Calculated properties

Q: What does PBEsol give for Si: the Si(001) surface with 2 N and 2 H added, structure bec6ad?
A: The E − E_start is -0.27 eV.